First-principles data

hybrid DFT (HSE06) run on monoclinic HfO2 (space group P21/c), Nb on Hf's site next to Sr on Hf's site, charge 0, spin 1/2, about C1 symmetry, nucleus: Hf with 7 O at 2.03 to 2.28 Å, 3.89 Å from the atom with the most spin (remark: this charge is never the stable one; the isotropic part lacks core polarization) finished: ¹⁷⁷Hf A-tensor eigenvalue of smallest magnitude = 3.07 MHz, ¹⁷⁷Hf principal hyperfine coupling constant (middle by magnitude) = 3.16 MHz, principal component of A(¹⁷⁷Hf) with the largest absolute value = 12.3 MHz
PBEsol (partly with r²SCAN force constants) + T-matrix and Boltzmann transport run on c-boron nitride, Fe_B, charge state -2, 3 unpaired electrons, free-carrier scattering neglected, defect concentration 1 × 10²⁰ cm⁻³ (remark: the same calculation in r2SCAN missed its lab check on dopants that give free carriers; leaves out scattering by the defect's spin or reorientation; from a small supercell, whose images affect the defect strongly) finished: mean phonon-defect scattering rate at 3 THz (mass perturbation only) = 0.36 ns⁻¹, mean phonon-defect scattering rate at 4 THz (mass perturbation only) = 1.4 ns⁻¹, mean phonon-defect scattering rate at 6 THz (mass perturbation only) = 13 ns⁻¹, mean phonon-defect scattering rate at 8 THz (mass perturbation only) = 130 ns⁻¹, mean phonon-defect scattering rate at 12 THz (mass perturbation only) = 140 ns⁻¹, mean phonon-defect scattering rate at 16 THz (mass perturbation only) = 71 ns⁻¹